r2SCAN+rVV10 gives a surface O atom (bonded to Si, and to C of the adsorbate; 0.3 Å below the adsorbate-free surface's top heavy atom) beside reacted CH2 (turned into CH3 (with H from the slab, on O)) on hydroxylated α-cristobalite SiO2(101) (single silanols, 4.9 OH/nm²) (adsorbed at a surface density of 0.61 × 10¹⁴ per cm²) (remark: other products may be lower) an oxygen–silicon bond length of 1.63 Å and a bond length between surface O and adsorbate C of 1.43 Å.